DFT results

Q: What does HSE06 give for Gd on Si's site in β-Si3N4 (P63/m) (remark: the carriers may be the host's own; a charge may not be stable; the host's gap may be too narrow; not checked against measurements; 4f levels left out)?
A: The charge-state transition level (-/3-) referenced to the VBM is 5.63 eV and the charge-state transition level (-/3-) under the CBM is 0.13 eV.